| Formula | Symmetry | Case | Functional | Result |
|---|---|---|---|---|
| Sn2Si4C3Ge3 | P3m1 | +3.6% biaxial strain in the (0001) plane | rev-vdW-DF2 | electronic density of states near the Fermi level (within about 0.4 eV) 0.171 states/eV per atom |
| InVO3 | R3c | -1.2% uniaxial strain along [0001] | PET-OMat-S (machine-learned potential) | V/N 11.8 Å³/atom |